First-principles data

8H-silicon carbide in P6_3mc, No. 186, -2.4% biaxial strain in the (11-20) plane
functional: TASK
hole mass (harmonic mean over directions): 0.538 m_e
expt.: unstrained SiC (alpha, wurtzite, P63mc): hole mass = 1 m_e (300 K)

Cu2Au3Ge in Cmmm, No. 65
functional: PET-MAD-S 1.6 (machine-learned potential)
remark: doubtful: it relaxed to a cell whose proportions differ from the given one's by over 8%
formation energy: 0.1 eV per atom